[r2SCAN+rVV10] hexagonal TlSc2C (10-10) surface (P63/mmc): work function = 3.64 eV
[DFT (r2SCAN)] Nb4Pd5 (I4/mmm), (100) surface: work function = 4.24 eV
[DFT (r2SCAN)] orthorhombic CoCu2YBa2O7 (103) surface (Pmmm): work function = 4.16 eV
[DFT (r2SCAN)] hexagonal Al3Ti4 (11-20) surface (P6/mmm): work function = 4.44 eV
[DFT (r2SCAN)] YNi4Ge2 (P42/mnm), (211) surface, no spin: work function = 4.19 eV
[r2SCAN+rVV10] β-AuTi3 (211) surface (Pm-3n): work function = 3.82 eV
[DFT (r2SCAN)] hexagonal Fe3MnMg2 (11-20) surface (P63/mmc): work function = 3.71 eV
[DFT (r2SCAN)] orthorhombic Sn4RhBa (001) surface (Pmma): work function = 2.52 eV
[DFT (PBEsol)] Tm2CoIn8 (P4/mmm), (112) surface, no spin: work function = 4.09 eV
[DFT (r2SCAN)] orthorhombic NiScP (100) surface (Pnma), spin-unpolarized: work function = 2.56 eV
[DFT (r2SCAN)] hexagonal Ho3N2Se (10-12) surface (P63/mmc): work function = 2.96 eV
[DFT (r2SCAN)] orthorhombic Tc4PrSi2 (010) surface (Cmmm): work function = 2.07 eV